scalar-relativistic CCSD(T) predicts that a neutral Ge atom interacting with a neutral Mo atom in vacuum (lowest electronic state found, relative to the separate atoms) (remark: not checked against measurements) has an interaction energy (1 Å apart) of 150.8 eV, an interaction energy (1.1 Å apart) of 97.58 eV, an interaction energy (1.2 Å apart) of 63.48 eV, an interaction energy (1.3 Å apart) of 41.03 eV, an interaction energy (1.4 Å apart) of 25.73 eV and an interaction energy (1.5 Å apart) of 15.69 eV. ωB97M-V without VV10//ωB97X-D3(BJ) gives gaseous SbI2 (name: antimony diiodide) a dipole moment of 1.59 D. transition-state theory on optB88-vdW//r2SCAN+rVV10 gives the reaction [C4H7O]* + MoOCl4 → Cl* + [C4H7O]MoOCl3* at a full inhibitor layer of butanal (bound by butanal → C4H7O* + ½ H2; 4.0 per nm²) on clean W(110) (1.48 nm² cell, gas at 10 Pa) (remark: not checked against measurements; from a constrained structure, not a true saddle; the top may be a constrained point on the way into the layer; with estimated vibrations) a log10 of the reverse rate constant in s⁻¹ (400 °C) of 9.2. r2SCAN+rVV10 gives polar orthorhombic HfO2 (space group Pca2_1) with 6.25% of the cations replaced by La and 6.25% by Ta ((001) film at -2% biaxial strain, one quasi-random Hf28La2Ta2O64 cell, single domain, axis 1 the long one and 3 along the polarization as counted from fluorite) a clamped-ion piezoelectric constant e33 of 0.66 C/m², an internal-strain part of the piezoelectric constant e33 of -1.66 C/m² and a clamped-ion elastic constant C33 of 463 GPa. r2SCAN+rVV10 predicts that the band of the Si-O stretch of O bonded to In and Si (one mode per cell) at the reacting site after the step O-H* + InMe3 → O-InMe2* + CH4 on alpha-cristobalite SiO2 (101) surface carrying 4.9 × 10¹⁴ single silanols/cm² (1.6 nm² cell) (remark: not checked against measurements; the product may have lower forms) has an infrared intensity (per cell, field normal to the surface) of 150 km/mol. transition-state theory on rev-vdW-DF2//r2SCAN+rVV10 predicts that the reaction [C5H9O2]* + HfCp(NMe2)3 → NMe2* + [C5H9O2]Hf(C5H5)(NMe2)2* (HfCp(NMe2)3 = (cyclopentadienyl)tris(dimethylamido)hafnium) at a full inhibitor layer of pivalic acid (bound by tBuCOOH → C5H9O2* + ½ H2; 3.8 per nm²) on bare Ru(0001) (1.57 nm² cell, gas at 10 Pa) (remark: not checked against measurements; from a constrained structure, not a true saddle; its electronic state is in doubt; with estimated vibrations) has a log10 of the rate constant of the reaction from the adsorbed state in s⁻¹ (250 °C) of -34.7. PBE0-D3(BJ)//ωB97X-D3(BJ) gives the product complex of the gas-phase ligand exchange SiH2Cl2 + Al(C2H5)3 → SiHCl2CH2CH3 + AlH(C2H5)2 (singlet) (remark: not checked against measurements) an enthalpy at 298 K relative to the separated reactants of -66.8 kJ/mol. PBE0-D3(BJ) gives the gas-phase reaction Li(NEtMe) → Li(NHMe) + C2H4 (remark: not checked against measurements) a reaction enthalpy at 298 K of 103.9 kJ/mol and a reaction entropy at 298 K and 1 bar of 161 J/(mol K). PBEsol ΔSCF on r2SCAN+rVV10 geometries gives an O atom (bonded to H and C, and to Rh of the surface; donating an H bond to O) of intact adsorbed acetylacetone (enol) on clean Rh(111) (coverage 1.01 per nm²) (remark: its lab check passed, but had no case like this) a core-level O 1s binding energy (from the Fermi level, calibrated to one measured line) of 532.23 eV. DFT (r2SCAN) predicts that an O atom (bonded to 1 In, 1 Ga and 1 Zn; to 1 In, 1 Ga and 2 Zn without the defect; 2.83 Å from the defect) at an O vacancy holding one H (charge +1; as H on metal; the missing O was bonded to 1 In, 1 Ga and 1 Zn; nearest metals Ga at 1.6 Å, Zn at 2.0 Å, In at 2.4 Å, Zn at 3.5 Å and Zn at 3.7 Å) in amorphous phase of In-Ga-Zn-O with 2:1:2 cation stoichiometry (remark: not checked against measurements; a learned potential made the glass; without the cell's charged background, about 0.2 eV higher per unit of positive charge; with the core hole its sign may differ) has an initial-state O 1s binding-energy shift (relative to its element's mean in the defect-free film) of 0.26 eV and an initial-state O 1s binding-energy shift (relative to the same atom without the defect) of 0.11 eV. rev-vdW-DF2 predicts that SiClI on Si-terminated C54-TiSi2(111) (remark: some starts fell apart, so it may be short-lived) has a net Bader charge on the adsorbate of -0.29 e, a work function change on adsorption (one adsorbate per 1.36 nm²) of 0.18 eV and a highest harmonic wavenumber of the adsorbate of 475 cm-1. DFT (PBEsol) gives the step along [010] on the Al-ended (100) surface of NiAl in Pm-3m (unreconstructed, one layer high, from the vicinal (301) surface with terraces 8.6 Å wide, lowest-energy edge termination in PBEsol at midway chemical potentials, whose least coordinated atom is Al with 8 neighbours, with 0.5 fewer Al atoms per period than the crystal and its terraces would have) (remark: such dipoles came out smaller than the few measured ones) a step dipole moment per period (positive if it lowers the work function) of -0.161 D. DFT (PBEsol) predicts that a Br interstitial defect in zinc-blende Si0.5Ge0.5 in F-43m (an ordered alloy, in the lowest form on its migration path) (remark: a rival form or path lies close; not checked against measurements) has a relaxation volume (charge +1, Fermi level at the valence band top) of 26.4 Å³ and a relaxation volume (charge +1, Fermi level at the conduction band bottom) of 23.3 Å³. r2SCAN+rVV10 predicts that anatase-structured TiO2–GeO2 ordered as a (001) superlattice (2 and 2 cation planes in turn, stress-free, space group P21/m) (remark: not checked against measurements) has an effective coordination number of Ti of 5.9, a largest displacement of Ti from its ideal site of 0.04 Å and a largest displacement of O from its ideal site of 0.15 Å. DFT (r2SCAN) gives the complex formed by substitutional Li on the Al site and a H interstitial defect in 2H-aluminum nitride (charge 0, Cs but nearly C3v symmetry, local vibrational mode: the only one, mainly a stretch of N-H) (remark: the neighbours' giving way would lower it by roughly 1%) an anharmonic fundamental wavenumber (along this mode alone) of 3416 cm-1, an anharmonic first-overtone wavenumber of 6722 cm-1, an anharmonic fundamental wavenumber (with D in place of H) of 2509 cm-1, an anharmonic H/D wavenumber ratio of 1.362 and an anharmonic change of the wavenumber (from the harmonic one) of -3.3 %. HSE06 ΔSCF on r2SCAN+rVV10 geometries gives a surface O atom (bonded to 2 Al, and to Si of the adsorbate; 0.4 Å above the adsorbate-free surface's top heavy atom) beside intact adsorbed SiHCl3 on bare alpha-Al2O3 (0001) (coverage 0.73 per nm²) (remark: its lab check passed, but had no case like this; at best metastable, as a reacted form is lower; a bond of the surface opens) a core-level O 1s binding energy (from the vacuum level of the adsorbate-free surface, calibrated to one measured line) of 537.17 eV and a core-level O 1s binding-energy shift (relative to the substrate's own line) of 1.93 eV. hybrid DFT (HSE06) gives a vacancy in cubic diamond (carbon) (charge +1, spin 1/2, about C2v symmetry, nucleus: C with 3 C at 1.49 Å, 2.72 Å from the atom with the most spin, mean of 2 alike) a principal ¹³C hyperfine value (smallest in size) of -10.3 MHz, a principal ¹³C hyperfine value (middle in size) of -11.7 MHz, a principal ¹³C hyperfine value (largest in size) of -46.5 MHz and a core-polarization part of the isotropic ¹³C hyperfine coupling of 14.3 MHz. DD-PBE0 predicts that one F atom replacing one O atom in amorphous In-Ga-Zn oxide (In:Ga:Zn atomic ratio 2:1:1) (at an O site originally bonded to In at 2.10 Å, In at 2.17 Å, In at 2.19 Å, In at 2.38 Å, Fermi level at the conduction band minimum, against ½F2 and ½O2) (remark: a learned potential made the glass; not checked against measurements; one site in one model; the ion has left its site, so it's more like an interstitial near a neutral vacancy) has a formation energy (charge -1) of 0.35 eV. RPBE//rev-vdW-DF2 predicts that an adlayer of CH on Si-terminated ZrSi2(021) (axes c < a < b) (0.92 nm² cell) (remark: not checked against measurements; the surface itself rearranges) has a mean formation energy per adsorbate (8.7 per nm², against CH4(g) and H2(g)) of 1.83 eV and a mean formation energy per adsorbate (10.9 per nm², against CH4(g) and H2(g)) of 2.01 eV. ωB97M-V//ωB97X-D3(BJ) gives a ligand-exchange intermediate for AlF3(g) + AlH3(g) → AlHF2(g) + AlH2F(g) (singlet, with both the old and the new bonds) (remark: not checked against measurements) an enthalpy at 298 K relative to the separated reactants of -160.5 kJ/mol. optB88-vdW//r2SCAN+rVV10 predicts that the reaction O-H* + HfCl4 → O-HfCl3* + HCl on amorphous InGaZnO4 surface bearing 6.9 OH groups per nm² (1.16 nm² cell) (remark: r2SCAN+rVV10 missed its lab check on barriers; one patch of a glass that a learned potential made; the slab has a lower form) has a transition-state energy (relative to the separated reactants) of -1.66 eV. ωB97X-D3(BJ) gives gaseous AlMe(iPr)⁻ (singlet, anion of: isopropyl(methyl)aluminium) a zero-point energy of 3.431 eV. scalar-relativistic r2SCAN gives a neutral Ni atom interacting with a neutral Ag atom in vacuum (lowest electronic state found) a highest occupied orbital energy (0.3 Å apart) of -5.64 eV, a highest occupied orbital energy (0.35 Å apart) of -3.50 eV, a highest occupied orbital energy (0.4 Å apart) of -5.23 eV, a highest occupied orbital energy (0.45 Å apart) of -5.13 eV, a highest occupied orbital energy (0.5 Å apart) of -5.39 eV and a highest occupied orbital energy (0.6 Å apart) of -5.17 eV. r2SCAN on r2SCAN+rVV10 geometries predicts that an N atom (in C8H27MoN4; bonded to H, 2 C and Mo; donating 2 H bonds to O; one of 3 alike) of reacted Mo(NMe2)4 (turned into C8H27MoN4 (with H3 from the slab, on O)) on (111) surface of TiN with a full oxygen overlayer where the next nitrogen layer would lie and hydrogen on every third oxygen atom (coverage 1.08 per nm²) (remark: an idealized termination; other products may be lower) has a Bader charge of N (ground state) of -1.18 e and a range of the initial-state N 1s shifts over the like atoms (highest less lowest) of 0.17 eV.